Calculated properties

crystal, space group, case, theory, volume [Å³ per atom]
Al2PAs, P3m1, -, PET-OMat-S+D3(BJ) (machine-learned potential), 21.5
GaSb2P2As, "P3m1, trigonal", -, DFT-LDA, 26.4
LiZrNbCo, "Pmm2, orthorhombic", -, DFT-LDA, 14.9
Na2MnF6, "Fm-3m, cubic", -, r²SCAN, 12.1
Hf3Ge2, "P4/mbm, tetragonal", "biaxial ε_∥ = -3%, (110) plane", GGA-PBEsol, 17.7
Sc4InN5, R-3m, -3% biaxial strain in the (0001) plane, GGA-PBEsol, 10.9
InGaCdO4, "R3m, rhombohedral", -, GGA-PBE, 13.2
ordered Sn0.25Ge0.125Si0.625, "Pmm2, orthorhombic", -, GGA-PBEsol, 23.6
CeAlGe, "I4_1md, tetragonal", -3% uniaxial deformation along [100], SevenNet-l3i5 (machine-learned potential), 22.1
Ta3VS10, "Pmm2, orthorhombic", under 3 GPa, MACE-MPA-0 (machine-learned potential), 21.1
Ga2Al2AsSb3, P-4m2, -, GGA-PBEsol, 27.5
AlNbO4 (aluminium niobate), "P-4m2, tetragonal", under 6 GPa, GGA-PBE, 9.8
IrCoGe2, "P2_1, monoclinic", -, GGA-PBE, 14.1
Co7PtPd6, P4/mmm, at 12 GPa, GGA-PBEsol, 12.1
ordered PbSnS1.5Se0.5, "Pm, monoclinic", -, GGA-PBEsol, 25.3
ordered GaP0.6As0.4, "R3m, rhombohedral", "biaxial ε_∥ = -1.2%, (0001) plane", PET-MAD-S 1.6+D3(BJ) (machine-learned potential), 20.5